crystal  space group  case  method  result
alpha-quartz SiO2  P3_221  Ge replacing Si neighboring an O interstitial, charge +1, spin 1/2, about C1 symmetry, nucleus: O with 1 Si at 1.64 Å and 1 Ge at 1.70 Å, 2.63 Å from the atom with the most spin  PBEsol on HSE06 geometries  isotropic ¹⁷O hyperfine coupling a -6.93 MHz; axial ¹⁷O hyperfine coupling b (A∥ = a + 2b) -7.53 MHz; quadrupole coupling eQVzz/h of ¹⁷O -6.80 MHz; net spin on the atom (in its Voronoi cell) 0.043 electrons
m-HfO2  -  Fe interstitial, charge 0, spin 1, about C1 symmetry, nucleus: O with 1 Fe at 2.04 Å and 4 Hf at 2.16 to 2.32 Å, 2.04 Å from the atom with the most spin  HSE06 hybrid DFT  isotropic ¹⁷O hyperfine coupling a -10.6 MHz; axial ¹⁷O hyperfine coupling b (A∥ = a + 2b) -0.85 MHz; quadrupole coupling eQVzz/h of ¹⁷O -2.04 MHz; field-gradient asymmetry η 0.87; net spin on the atom (in its Voronoi cell) -0.004 electrons; net s spin on the atom (in its PAW sphere) 0.002 electrons